Simulation summary

crystal & case & functional & remark & pseudocubic lattice parameter, shortest axis [Å] & second-longest pseudocubic lattice parameter [Å] & largest pseudocubic lattice parameter [Å] \\
\hline
monoclinic (P21/c) Hf$_{0.5}$Zr$_{0.5}$O$_2$ where Y and Ga occupy 3.12% and 3.12% of the cation sites and compensating vacancies occupy 1.56% of the O sites & zero stress, one Hf$_{15}$Zr$_{15}$YGaO$_{63}$ special quasirandom structure (SQS) & DFT (PBEsol) & not checked against measurements & 5.121 & 5.188 & 5.291 \\
antipolar orthorhombic (Pbca) ZrO2 with La on 12.5% of the cation sites and compensating vacancies on 3.12% of the O sites, with the dopants clustered on neighbouring sites & Zr$_{28}$La$_4$O$_{62}$ periodic cell, no epitaxial constraint, relaxed lattice & DFT (LDA) & not checked against measurements & 5.059 & 5.134 & 5.240 \\
tetragonal (P42/nmc) Hf0.5Zr0.5O2 with Y on 12.5% of the cation sites and compensating vacancies on 3.12% of the O sites & clamped to the polar phase's (111) plane at +2% biaxial strain, in its own lowest orientation, one quasi-random Hf14Zr14Y4O62 cell & DFT (PBEsol) & not checked against measurements; the tetragonal cell is distorted, and is tetragonal only on average & 5.131 & 5.146 & 5.190 \\
monoclinic (P21/c) Hf$_{0.5}$Zr$_{0.5}$O$_2$ where La and Y occupy 6.25% and 6.25% of the cation sites and compensating vacancies occupy 3.12% of the O sites & zero stress, one Hf$_{14}$Zr$_{14}$La$_2$Y$_2$O$_{62}$ special quasirandom structure (SQS) & r²SCAN+rVV10 & not checked against measurements & 5.150 & 5.244 & 5.304 \\
HfO$_2$ (T phase, P42/nmc symmetry) & ε$_{xx}$ = ε$_{yy}$ = 0% referred to the polar phase's (101) plane, this phase's own lowest-energy orientation & r²SCAN+rVV10 & not checked against measurements & 5.019 & 5.054 & 5.185 \\
Ce-doped monoclinic HfO$_2$ (P21/c) with 12.5% of cation sites substituted & 0% biaxial strain relative to the polar phase's (001) plane, lowest-energy orientation for this phase, one Hf$_{28}$Ce$_4$O$_{64}$ SQS cell & r²SCAN+rVV10 & not checked against measurements & 5.073 & 5.272 & 5.293 \\
monoclinic Hf$_{0.5}$Zr$_{0.5}$O$_2$ (P21/c) & +3% biaxial strain relative to the polar phase's (001) plane, lowest-energy orientation for this phase, one Hf$_{16}$Zr$_{16}$O$_{64}$ SQS cell & r²SCAN+rVV10 & not checked against measurements & 5.094 & 5.191 & 5.408 \\
t-phase (P42/nmc) Hf$_{0.5}$Zr$_{0.5}$O$_2$ with Gd and Sc dopants on 6.25% and 6.25% of the cation sites and compensating vacancies on 3.12% of the O sublattice & zero stress, one Hf$_{14}$Zr$_{14}$Gd$_2$Sc$_2$O$_{62}$ special quasirandom structure (SQS) & hybrid DFT (HSE06) & not checked against measurements; the tetragonal cell is distorted, and is tetragonal only on average & 5.096 & 5.096 & 5.161 \\
Pb:HfO$_2$ in the non-polar Pbcn phase, with Pb on 9.38% of cation sites and compensating V_O on 4.69% of O sites & zero stress, one Hf$_{29}$Pb$_3$O$_{61}$ special quasirandom structure (SQS) & DFT (PBEsol) & not checked against measurements & 4.969 & 5.199 & 5.628 \\
monoclinic (P21/c) HfO2 with Lu on 6.25% of the cation sites and compensating vacancies on 1.56% of the O sites & clamped to the polar phase's (001) plane at 0% biaxial strain, in its own lowest orientation, one quasi-random Hf30Lu2O63 cell & DFT (PBEsol) & not checked against measurements & 5.028 & 5.236 & 5.273 \\
monoclinic (P21/c) Hf0.5Zr0.5O2 with Al on 6.25% of the cation sites and compensating vacancies on 1.56% of the O sites & clamped to the polar phase's (001) plane at +1% biaxial strain, in its own lowest orientation, one quasi-random Hf15Zr15Al2O63 cell & r²SCAN+rVV10 & not checked against measurements & 5.069 & 5.156 & 5.293 \\
t-HfO$_2$:Ca (P42/nmc) with 6.25% Ca on the cation sublattice and 3.12% charge-compensating V_O on the O sublattice & -2% biaxial strain relative to the polar phase's (001) plane, lowest-energy orientation for this phase, one Hf$_{30}$Ca$_2$O$_{62}$ SQS cell & DFT (PBEsol) & not checked against measurements; the tetragonal cell is distorted, and is tetragonal only on average & 4.921 & 5.133 & 5.143 \\
monoclinic (P21/c) HfO2 with Al on 12.5% of the cation sites and compensating vacancies on 3.12% of the O sites, with the dopants filling adjacent cation planes in turn, normal to the polar phase's c axis & stress-free, Hf28Al4O62 cell & r²SCAN+rVV10 & not checked against measurements & 5.067 & 5.104 & 5.295 \\
t-Hf$_{0.5}$Zr$_{0.5}$O$_2$:La (P42/nmc) with 12.5% La on the cation sublattice and 3.12% charge-compensating V_O on the O sublattice & zero stress, one Hf$_{14}$Zr$_{14}$La$_4$O$_{62}$ special quasirandom structure (SQS) & hybrid DFT (HSE06) & not checked against measurements; the tetragonal cell is distorted, and is tetragonal only on average & 5.165 & 5.175 & 5.181 \\
polar orthorhombic (Pca21) ZrO$_2$ with Si on 6.25% of the cation sites & +1% biaxial strain relative to the polar phase's (001) plane, lowest-energy orientation for this phase, one Zr$_{30}$Si$_2$O$_{64}$ SQS cell & DFT (r2SCAN) & not checked against measurements; the best-oriented polar phase is strongly distorted & 5.039 & 5.110 & 5.382 \\
monoclinic P21/c ZrO$_2$ with 6.25% cation-site Y doping and 1.56% of O sites vacant for charge compensation & -3% biaxial strain relative to the polar phase's (001) plane, lowest-energy orientation for this phase, one Zr$_{30}$Y$_2$O$_{63}$ SQS cell & r²SCAN+rVV10 & not checked against measurements & 4.924 & 5.122 & 5.478 \\
P21/c monoclinic phase of HfO$_2$ with La dopants on 6.25% of cation sites and Ta co-dopants on 6.25% & +2% biaxial strain relative to the polar phase's (001) plane, lowest-energy orientation for this phase, one Hf$_{28}$La$_2$Ta$_2$O$_{64}$ SQS cell & DFT (r2SCAN) & not checked against measurements & 5.160 & 5.171 & 5.379 \\
Ge-substituted ZrO$_2$ with the tetragonal P42/nmc structure and an Ge cation fraction of 6.25% & zero stress, one Zr$_{30}$Ge$_2$O$_{64}$ special quasirandom structure (SQS) & DFT (PBEsol) & not checked against measurements & 5.057 & 5.067 & 5.177 \\
P42/nmc ZrO$_2$ with 12.5 cation% Ce layered plane by plane into adjacent cation planes normal to the polar phase's c-axis & Zr$_{28}$Ce$_4$O$_{64}$ periodic cell, no epitaxial constraint, relaxed lattice & hybrid DFT (HSE06) & not checked against measurements & 5.117 & 5.122 & 5.236 \\
antipolar Pbca ZrO$_2$ co-doped with 6.25% La and 3.12% Ge on the cation sublattice and charge-compensated by 1.56% vacancies on the O sublattice & zero stress, one Zr$_{29}$La$_2$GeO$_{63}$ special quasirandom structure (SQS) & DFT (LDA) & not checked against measurements & 5.013 & 5.064 & 5.216 \\
tetragonal (P42/nmc) HfO2 with Al on 6.25% of the cation sites, compensating vacancies on 1.56% of the O sites and uncompensated vacancies on 1.56% of the O sites & stress-free, one quasi-random Hf30Al2O62 cell & DFT (LDA) & not checked against measurements; the tetragonal cell is distorted, and is tetragonal only on average & 5.001 & 5.004 & 5.092 \\
tetragonal (P42/nmc) ZrO2 with Sm on 12.5% of the cation sites and compensating vacancies on 3.12% of the O sites & stress-free, one quasi-random Zr28Sm4O62 cell & DFT (PBEsol) & not checked against measurements & 5.133 & 5.134 & 5.159 \\
Ti-doped monoclinic Hf$_{0.5}$Zr$_{0.5}$O$_2$ (P21/c) with 12.5% of cation sites substituted & zero stress, one Hf$_{14}$Zr$_{14}$Ti$_4$O$_{64}$ special quasirandom structure (SQS) & DFT (r2SCAN) & not checked against measurements & 5.093 & 5.167 & 5.289 \\
monoclinic (P21/c) HfO2 with Gd on 12.5% of the cation sites and compensating vacancies on 3.12% of the O sites & clamped to the polar phase's (111) plane at +2% biaxial strain, in its own lowest orientation, one quasi-random Hf28Gd4O62 cell & DFT (PBEsol) & not checked against measurements & 5.003 & 5.143 & 5.326 \\